Simulation summary

rev-vdW-DF2 predicts that H* on Si-terminated IrSi(011), axes b < a < c, pre-covered by 4.4 PF3*/nm² (lateral cell area: 1.57 nm²) has a shortest bond from adsorbate H to surface Ir of 1.80 Å.